DFT results

Formula & Symmetry & System & experiment & Functional & Remark & Result \\
\hline
NbCo2 & No. 227 & vanadium substitutional on Nb, 1/8 substitution & - & PBEsol & doubtful & net spin moment of the cell 0.848 μB \\
ordered Sn0.125Ge0.625Si0.25 & No. 156 & Va_Ge^× center (site 4 of 5), cell size N_atoms = 32 & - & PBE & - & density of states within about 0.4 eV of the Fermi level 0.209 states/eV per atom \\
VNi2 & - & film with its surfaces parallel to the (001) planes, ~8 Å thick, outermost Ni replaced by Pt & - & r2SCAN & - & density of states within about 0.2 eV of the Fermi level 1.020 states/eV per atom \\
NaCl-type yttrium monoarsenide(001) surface & - & film thickness 5.7 Å & - & r2SCAN & - & ionization energy 3.99 eV \\
cobalt metal(110) surface & No. 225 & film thickness 11.0 Å & Co (Fm-3m): mean surface energy 1.95 J/m² (solid-vapour, near melting point) & SevenNet-0 (machine-learned potential) & - & surface energy 2.24 J/m² \\
B20 rhodium monosilicide(001) surface & - & film thickness 9.4 Å & - & r2SCAN & - & calculated band gap 0.00 eV \\
HfSnS4 & No. 113 & - & - & r2SCAN & - & density of states within about 0.4 eV of the Fermi level 0.117 states/eV per atom \\
In5P3As2 & I-4m2 & (100) surface, 6.4 Å film & - & WC & doubtful: it includes the strain energy of another functional's geometry & surface energy 0.68 J/m² \\
alpha-aluminum(III) oxide & No. 167 & Ti_Al center, 1/16 substitution & undoped Al2O3 (α, corundum, R-3c): band gap 8.75 eV & PBE & - & calculated widest gap near the Fermi level 4.102 eV; calculated gap between filled and empty levels 0.000 eV \\
ordered InP0.6Sb0.4(100) surface & No. 119 & film thickness 4.3 Å & - & r2SCAN & - & ionization energy 4.95 eV \\
wurtzite GaP & P63mc & neutral P interstitial, 36-atom cell & - & PBE & doubtful & net spin moment of the cell 0.001 μB; largest spin moment on one atom 0.000 μB \\
rock-salt MnO & Fm-3m & (001) surface, 13.3 Å film & - & WC & not the ground state; doubtful: it includes the strain energy of another functional's geometry & surface energy 0.78 J/m² \\
HfSSe & - & sheet & - & PBEsol & - & ionization energy 5.70 eV \\
Ga2AlN3 & No. 8 & Va_Ga^× center (site 4 of 4), vs. pure elements, 24 atoms/cell & - & PBEsol & - & formation energy 7.54 eV \\
indium metal & - & film with its surfaces parallel to the (001) planes, ~13 Å thick, outermost In replaced by Zn & - & PBE & - & work function 3.85 eV \\
ordered BiBr0.5Cl2.5 & - & 2D form & - & LAK & doubtful: the cell and its end members may not have kept one structure & energy of mixing from BiBr3 and BiCl3 as such sheets 0.064 meV/atom \\